- (100) surface of m-phase (P21/c) Hf0.5Zr0.5O2, with water at a chemical potential of -1.0 eV from a free molecule's energy at 0 K, lowest termination found: r2SCAN+rVV10 (remark: this method missed its lab check) surface energy 1.07 J/m²